Calculated properties

With MACE-MPA-0 (machine-learned potential), we obtain for a neutral Ni-site vacancy (site 3 of 3) in orthorhombic CoNi3Cu2Al6 (space group Amm2) (24-atom cell, from the pure elements) a formation energy of 1.10 eV.

With PBEsol, we obtain for N substituting for O (4-fold site) in Co4B6O13 (space group I-43m) (1 in 26) (remark: not the ground state; doubtful: the moment doesn't fit the electron count, so bands are partly filled on this k-mesh) a theoretical HOMO-LUMO gap of 0.000 eV.

Calculations on the (100) tetragonal CaYSe2F surface (space group P4/nmm) (7.9 Å film) with r2SCAN+D3(BJ)-ATM yield a valence band maximum below the vacuum level of 5.07 eV.

Calculations on Zr substituting for Y in MgY2Rh4P3 (space group C222) (1 in 6) with HSE06 yield a substitution energy E_sub of 0.71 eV.

With MS-B86bl, we obtain for monoclinic Ba2La2Si3Ge (space group Cm) a D(E) averaged from about 0.4 eV below to about 0.4 eV above EF of 0.651 states/eV per atom.

With WC, we obtain for As replacing Te (next to 2 Cd and 2 Hg) in monoclinic Cd4HgS3Te2 (space group Cm) (1 in 6) (remark: doubtful: it includes the strain energy of another functional's geometry) a substitution energy E_sub of 0.96 eV.

With r2SCAN, we obtain for monoclinic PtCuZn3 (space group C2/c) an a-axis length of 4.570 Å, a cell length b of 13.57 Å and a lattice parameter c of 4.556 Å.

With LDA, we obtain for tetragonal Sr2Ca2Bi2S (space group I4/mmm) (remark: doubtful: it includes the strain energy of another functional's geometry) an enthalpy of formation of -1.35 eV per atom.

Calculations on the (101) surface of Y3Ni2Zn (space group P4/mmm) (6.5 Å film) with PBEsol yield a D(E) averaged from about 0.2 eV below to about 0.2 eV above EF of 0.914 states/eV per atom.

With HISS, we obtain for the (010) monoclinic Pb2Sn2SeTe3 surface (space group C2/m) (8.9 Å film) a theoretical energy gap of 1.15 eV.

Calculations on Re replacing Sn in kesterite CZTSe (1 in 5) with r2SCAN yield a theoretical HOMO-LUMO gap of 0.000 eV.

With HISS, we obtain for Pb substituting for Ti (11-fold site) in Ti2Sn (space group P63/mmc) (1 in 24) a D(E) averaged from about 0.4 eV below to about 0.4 eV above EF of 0.435 states/eV per atom.

With r2SCAN+SOC, we obtain for rhombohedral Sc4In3AlN8 (space group R3m) a theoretical largest gap near EF of 1.457 eV and a theoretical HOMO-LUMO gap of 1.457 eV.

With r2SCAN, we obtain for orthorhombic CSnPb2 (space group Pmn21) a nearest-neighbor distance averaged over Sn atoms of 2.151 Å.

Calculations on a neutral Ge-site vacancy in rhombohedral Mg3Rh3Ge (space group R-3m) (28-atom cell) with r2SCAN yield an average outward displacement of the defect's nearest neighbors of 0.141 Å and a max. displacement of host atoms of 0.142 Å.

With LDA, we obtain for a neutral Cu-site vacancy (site 4 of 4) in monoclinic Cu8In3Sn (space group Cm) (36-atom cell, from the pure elements) (remark: doubtful: it includes the strain energy of another functional's geometry) a formation energy of 0.94 eV.

Calculations on tetragonal NpAsTe (space group P4/nmm) with PBEsol yield a magnetic moment per atom of 1.20 μ_B/atom.

Calculations on triclinic LaAu3As2 (space group P-1) with PET-OMAD-S (machine-learned potential) yield an incompressibility of 78 GPa.

Calculations on Mo replacing Ir in A15 Cr3Ir (1 in 8) with PBEsol yield a D(E) averaged from about 0.4 eV below to about 0.4 eV above EF of 1.288 states/eV per atom.

Calculations on monoclinic Bi4As4Se8Te3S (space group Pm) with HSE06+D3(BJ) (remark: doubtful: it includes the strain energy of another functional's geometry) yield an enthalpy of mixing ΔH_mix from the R-3m end members BiAsSe2Te and BiAsSe2S of 2.216 meV per atom.

Calculations on trigonal CsNaLi4Bi2 (space group P3m1) with PBEsol yield a second-order elastic constant C11 of 46.85 GPa, a second-order elastic constant C12 of 9.61 GPa, a second-order elastic constant C13 of 2.91 GPa, a second-order elastic constant C33 of 23.63 GPa, a second-order elastic constant C44 of 0.16 GPa and a Γ-point frequency of the computational cell's topmost phonon branch of 356.6 cm-1.

With LDA, we obtain for tetragonal CsClF (space group I4/mmm) a theoretical energy gap of 3.17 eV.

Calculations on monoclinic Na6H2ClF3 (space group Cm) with PBEsol yield an electron effective mass m* of 0.51 m0.

Calculations on a (001)-oriented slab of RhPtPd4 (about 13 Å thick (on the ordered crystal's own axes), with Ag for the outermost Pd) with HSE12s (remark: doubtful) yield a vacuum work function of 4.42 eV.

Calculations on CdIn2SnP4 (space group I-42m) with PBEsol+D3(BJ) yield an enthalpy of formation of -0.11 eV per atom.

Calculations on a (110)-oriented slab of SrCa2Al (about 8 Å thick (on the ordered crystal's own axes), with La for the outermost Ca) with AM05 yield a vacuum work function of 2.09 eV.

Calculations on the (001) orthorhombic YAl surface (space group Cmcm) (4.4 Å film) with MACE-MPA-0 (machine-learned potential) yield a γ_surf of 1.12 J m-2.

With HISS, we obtain for monoclinic Ga3SeS2 (space group Cm) (remark: doubtful) an electron effective mass m* of 0.47 m0.

Calculations on Ga replacing Si (site 3 of 5) in monoclinic Ge2Si9C (space group Cm) (1 in 36) with r2SCAN yield an a-axis length of 6.500 Å, a cell length b of 11.23 Å, a lattice parameter c of 6.509 Å, an average distance from the impurity site to the 4 nearest atoms of 2.363 Å and a per-atom volume change ΔV/V0 of 0.252 %.

With vdW-DF-C09, we obtain for orthorhombic CaMg3La2Pt4 (space group C222) a D(E) averaged from about 0.4 eV below to about 0.4 eV above EF of 0.525 states/eV per atom.

With r2SCAN+rVV10, we obtain for the (110) cubic IrNiSi surface (space group F-43m) (11.5 Å film) a D(E) averaged from about 0.2 eV below to about 0.2 eV above EF of 0.545 states/eV per atom.

With r2SCAN, we obtain for the (100) orthorhombic La3PdGe3 surface (space group Imm2) (10.6 Å film) a mean NN distance of 2.768 Å, a slab thickness d between the centres of the outermost atoms of 8.601 Å and a minimum distance between any two atoms of 2.423 Å.